r2SCAN+rVV10 with HSE06 band edges gives the point defect La_Ba in Ba₂YAlSe₅ (P1̄) (site 2i at 0.13 0.48 0.29, in the growth that favours it most) a formation energy (EF = Eg/2) of -0.41 eV.
r2SCAN+rVV10 with HSE06 band edges gives the point defect Hᵢ in ordered CdSe₀.₂S₀.₈ (R3m) (in the growth that favours it most) a formation energy (EF = Eg/2) of 1.36 eV.
r2SCAN with HSE06 band edges predicts that Ag vacancy in SrAg2SiS4 (I222) (in the growth that favours it most) (remark: Its formation energy is below zero at every Fermi level, so either the crystal takes up this defect in bulk, or a competing phase that would limit it isn't listed) has a formation energy (EF = Eg/2) of -0.92 eV.
r2SCAN+rVV10 with HSE06 band edges gives the point defect Sn_Sb in Sr₅Al₂Sb₆ (Pnma) (site 4c at 0.5 0.25 0.91, in the growth that favours it most) a formation energy (EF = Eg/2) of 0.57 eV.
r2SCAN with HSE06 band edges gives the point defect N_S in BaLa₂ZnS₅ (I4/mcm) (site 16l at 0.15 0.65 0.36, in the growth that favours it most) a formation energy (EF = Eg/2) of 1.81 eV.
r2SCAN+rVV10 with HSE06 band edges predicts that the point defect Mg_Na in CsNaTe (P4/nmm) (in the growth that favours it most) (remark: further charges may be stable) has a formation energy (EF = Eg/2) of -0.27 eV.
r2SCAN+rVV10 with HSE06 band edges gives the point defect N_Se in CsTbZnSe₃ (Cmcm) (site 4c at 0 0.95 0.25, in the growth that favours it most) (remark: further charges may be stable) a formation energy (EF = Eg/2) of 1.26 eV.
r2SCAN with HSE06 band edges gives the point defect Se_Br in Li₂MgBr₄ (Cmmm) (site 4j at 0 0.26 0.5, in the growth that favours it most) a formation energy (EF = Eg/2) of 0.59 eV.
r2SCAN with HSE06 band edges gives the point defect Oᵢ in tetragonal β-bismuth oxide (in the growth that favours it most) (remark: further charges may be stable) a formation energy (EF = Eg/2) of 1.40 eV.
r2SCAN with HSE06 band edges gives the point defect P_C in magnesium sesquicarbide (C2/m) (site 4i at 0.2 0 0.24, in the growth that favours it most) (remark: further charges may be stable) a formation energy (EF = Eg/2) of 2.86 eV.
r2SCAN with HSE06 band edges predicts that Zn on Li's site in CsLiSO4 (Pnma) (in the growth that favours it most) (remark: The perfect crystal gains by a distortion that a defect or a carrier set off in another calculation, so it is probably unstable at 0 K, and these numbers are for the undistorted form) has a formation energy (EF = Eg/2) of 1.03 eV.
r2SCAN+rVV10 with HSE06 band edges gives Sr vacancy in Sr3Si2As4 (C2/c) (site 4e at 0 0.06 0.25, in the growth that favours it most) (remark: further charges may be stable) a formation energy (EF = Eg/2) of 1.95 eV.